Calculated properties

SrLa2HfO6 in R3
functional: r2SCAN meta-GGA
mean phonon frequency (Sr): 157 cm-1
mean phonon frequency (La): 132 cm-1
mean phonon frequency (Hf): 157 cm-1
mean phonon frequency (O): 368 cm-1

CuMg2GaS4 in I-42m
functional: r2SCAN meta-GGA
mean on site force constant (Cu): 49 N/m
mean on site force constant (Mg): 119 N/m
mean on site force constant (Ga): 179 N/m
mean on site force constant (S): 147 N/m